Calculated properties

formula, symmetry, system, method, remark, result
Si, -, "Ga_Si–Co_i, charge 0, spin 1, about C3v symmetry, nucleus: Co with 1 Ga at 2.43 Å and 9 Si at 2.45 to 2.76 Å, part of the defect and with the most spin", DD-PBE0 on HSE06 geometries, -, spin density integrated over the atom's Voronoi cell 1.594 electrons
"zinc and tungsten co-doped tetragonal-phase ZrO2 (P42/nmc), at 6.25% and 6.25% of cation sites, respectively", -, "fully relaxed, single Zr28Zn2W2O64 SQS", HSE06, "the same calculation in r2SCAN+rVV10 missed its lab check; the tetragonal cell is distorted, and is tetragonal only on average", "tr(ε^S)/3 (static, relative) 45.4; minimum principal static dielectric constant (clamped, constant strain) 19.8; ε2^S (static, ε1^S ≤ ε2^S ≤ ε3^S, principal values) 46.5; highest principal static relative permittivity at constant strain 69.9"
bare W(110), -, "ordered monolayer of the thiol C18H38S (R-SH → RS* + ½ H2, R = octadecyl), 3.54 molecules per nm², 1 per cell", BEEF-vdW on rev-vdW-DF2 geometries, this kind of calculation missed its lab check; such changes were mostly too negative, change in work function after coating (Δφ) -2.02 eV
ordered Hf0.5Zr0.5O2, Pc, "Mg_Hf–V_O, alloy with ordered site occupancies, energetically preferred defect structure taken separately for each charge", r²SCAN, the supercell may bias an open shell's anisotropy; not checked against measurements, "min eig(Pij), elastic dipole tensor, q = -1, EF − E_VBM = 0 (positive for expansion) -3.7 eV; intermediate principal double-force moment of the defect (elastic dipole, positive = expansive), charge -1, Fermi level at the top of the valence band 2.1 eV; largest eigenvalue of the defect force-dipole tensor at charge -1, with the Fermi level at the valence band edge (positive when the defect expands the lattice) 4.4 eV"
Ge, -, "V_Ge–F_i, at the measured lattice, charge -1, spin 1, about Cs symmetry, nucleus: Ge with 4 Ge at 2.45 Å, 2.45 Å from the atom with the most spin, mean of 2 alike", DD-PBE0 on HSE06 geometries, the ground state is unsure; probably depends on the cell's size, spin density integrated over the atom's Voronoi cell 0.045 electrons
extra Ge atom in OSG (SiCOH) with a CH3:Si ratio of 1:3, -, Fermi level at the middle of the band gap, DD-PBE0 on r2SCAN geometries, not checked against measurements; the glass is a bond-switching model; a higher charge may be more stable; no lower charge was tried, thermodynamically stable charge state 0.00 e
Sn_Zn at the 180° domain wall parallel to (21-30) in hexagonal wurtzite ZnO, -, "IDB* domain wall, kink-to-kink distance 2½ cells, step carried by the kinks already present, charge state q = +2, planar defect density of 1 per 89 Å² of wall", HSE06 on r2SCAN+rVV10 geometries, "not checked against measurements; uncorrected for its images' field, which can attract the wall", "binding energy of the defect to the domain wall, positive for attraction 0.279 eV; absolute value of the defect energy difference between the two domains 0.002 eV"
3C-SiC, -, "Mg_Si defect, S = 1/2 defect in 3C, Q = -1, ~C_3v", r2SCAN on HSE06 geometries, -, total net spin on carbon atoms 0.93 electrons; total net spin on magnesium atoms 0.05 electrons; total net spin on silicon atoms 0.02 electrons
monoclinic HfO2, P2_1/c, "Lu_Hf–Ti_Hf, charge 0, spin 1/2, about C1 symmetry, nucleus: Hf with 7 O at 2.04 to 2.27 Å, 2.27 Å from the atom with the most spin", DD-PBE0 on HSE06 geometries, hardly checked against measurements for such a metal; the isotropic part lacks core polarization, isotropic hyperfine coupling constant of ¹⁷⁷Hf -12.6 MHz; ¹⁷⁷Hf anisotropic hyperfine parameter b (A∥ = a + 2b) -0.59 MHz
gas-phase abstraction Cu(P(CH3)3)Cp + CH3 → Cu(P(CH2)(CH3)2)Cp + CH4, -, -, transition-state theory with Eckart tunneling on ωB97M-V//ωB97X-D3(BJ), not checked against measurements, common logarithm of the high-pressure limiting rate coefficient in cm³ molecule⁻¹ s⁻¹ at 100 °C -19.3; common logarithm of the high-pressure limiting rate coefficient in cm³ molecule⁻¹ s⁻¹ at 200 °C -18.2; common logarithm of the high-pressure limiting rate coefficient in cm³ molecule⁻¹ s⁻¹ at 300 °C -17.4; common logarithm of the high-pressure limiting rate coefficient in cm³ molecule⁻¹ s⁻¹ at 400 °C -16.8
wurtzite AlN, P63mc, "Ga on Al's site next to Li on Al's site, charge +1, spin 3/2, about Cs symmetry, nucleus: Al with 4 N at 1.87 to 1.89 Å, 3.81 Å from the atom with the most spin, mean of 2 alike", DD-PBE0 on HSE06 geometries, the isotropic part lacks core polarization, ²⁷Al isotropic hyperfine coupling constant -8.77 MHz; b(²⁷Al) = (A∥ − A_iso)/2 0.41 MHz
non-crystalline In-Ga oxide of metal composition In:Ga = 1:2, -, "Ga atom (bonded to 4 O; 2.40 Å from the defect) at interstitial H (charge +1; as a hydroxyl; nearest metals Ga at 2.2 Å, Ga at 2.4 Å, Ga at 2.5 Å, In at 2.9 Å and Ga at 3.3 Å)", r²SCAN, such values missed their lab check; a learned potential made the glass, quadrupole interaction constant C_Q of the ⁷¹Ga nucleus 26.9 MHz; asymmetry ηQ of the quadrupole coupling tensor 0.70
gaseous Rh(MeCp)(C2H4)2, -, name: bis(ethylene)(methylcyclopentadienyl)rhodium, G0W0@ωB97X-D3(BJ)//ωB97X-D3(BJ), not checked against measurements, "IE of occupied level 25, numbered from the top with degenerate levels merged 19.2 eV; IE of occupied level 26, numbered from the top with degenerate levels merged 21.4 eV; IE of occupied level 27, numbered from the top with degenerate levels merged 22.5 eV; IE of occupied level 28, numbered from the top with degenerate levels merged 23.6 eV; IE of occupied level 29, numbered from the top with degenerate levels merged 23.9 eV; IE of occupied level 30, numbered from the top with degenerate levels merged 27.0 eV"
"adsorbed SiH3 on NiSi(111) (mixed Ni/Si termination, Cl precoverage 6.9 nm⁻²)", -, supercell area of 1.16 nm², optB88-vdW//rev-vdW-DF2, the same calculation in rev-vdW-DF2 missed its lab check on clean surfaces, "formation energy (reference species: SiH4(g), H2(g)) -0.39 eV; adsorption energy penalty vs. the clean surface (positive = weaker binding) 0.50 eV"
interstitial Rh in amorphous Y2Si2O7, -, "cell average, taking the minimum-energy configuration from each cell", HSE06 on r2SCAN geometries, not checked against measurements; a learned potential made the glass, (2+/3+) triple donor level above the valence band 1.64 eV; (+/2+) double donor level above the valence band 2.71 eV; (-/+) transition level above the valence band 3.83 eV
non-crystalline In-Zn oxide of metal composition In:Zn = 1:2, -, "O atom (bonded to 2 In and 2 Zn; 3.59 Å from the defect) at an O vacancy (charge +2; the missing O was bonded to 3 Zn; nearest metals Zn at 2.1 Å, Zn at 2.2 Å, Zn at 2.8 Å, Zn at 2.8 Å and Zn at 3.2 Å)", LAK on r2SCAN geometries, such values missed their lab check; a learned potential made the glass, NQCC C_Q for ¹⁷O -2.27 MHz